Simulation summary

Zr2Ti2BiSb (I4mm, #107)
functional: PBEsol+DMFT
largest screened d-shell local moment in the paramagnetic phase: 0.302 μ_B
largest instantaneous d-electron local moment: 1.683 μ_B
m*/m_band: 1.266

CdGaAlSSe3 (P1, #1)
functional: TM
remark: doubtful: the cell isn't fully relaxed
electron effective mass: 0.21 mₑ

ZnAlBO4 (I-4)
functional: hybrid DFT (HSE06)
calculated bandgap energy: 5.97 eV

HfAuZn2 (F-43m, #216)
functional: hybrid DFT (HSE06)
lowest zone-center optical phonon frequency (negative if imaginary): 111.4 cm^-1